Crystal & Case & Method & Remark & Result \\
\hline
perovskite-type BaZrO₃ co-doped on the Zr sublattice with 1 In and 1 Ta per 8 formula units & most favorable arrangement found, cell and ions relaxed, space group P1̄, referred to pseudo-cubic axes a ≤ b ≤ c & PBEsol on r2SCAN+rVV10 geometries & not checked against measurements; its symmetry isn't settled & a-axis Born effective charge averaged over the Ba atoms 2.76 e; mean Born effective charge Z*bb of Ba 2.76 e; average Born effective charge of Ba along the c axis 2.77 e; a-axis Born effective charge averaged over the Zr atoms 6.05 e; mean Born effective charge Z*bb of Zr 6.05 e; average Born effective charge of Zr along the c axis 6.09 e \\
Zr-site-substituted BaZrO₃ in the perovskite structure (2 Hf per 8 f.u.) & one quasi-random cell, stress-free, space group Cmcm, pseudocubic axes a ≤ b ≤ c & PBEsol on r2SCAN+rVV10 geometries & not checked against measurements; its symmetry isn't settled & a-axis Born effective charge averaged over the Ba atoms 2.75 e; mean Born effective charge Z*bb of Ba 2.75 e; average Born effective charge of Ba along the c axis 2.75 e; a-axis Born effective charge averaged over the Hf atoms 6.01 e; mean Born effective charge Z*bb of Hf 6.01 e; average Born effective charge of Hf along the c axis 5.82 e \\